First-principles data

compound & symmetry & method & remark & formation energy [eV atom⁻¹] \\
\hline
PbSi$_6$C & P3m1 & r2SCAN+SOC & - & 0.5 \\
rhombohedral KRb2YI6 & R-3, no. 148 & PBEsol+D3(BJ)-ATM & doubtful: it relaxed to a cell whose proportions differ from the given one's by over 8% & -1.8 \\
Y$_3$Ga & Pm$\bar{3}$m & PET-OMat-S (machine-learned potential) & - & -0.2 \\
BaLaPd$_2$ & P4/mmm & PET-MAD-S 1.6 (machine-learned potential) & - & -0.7 \\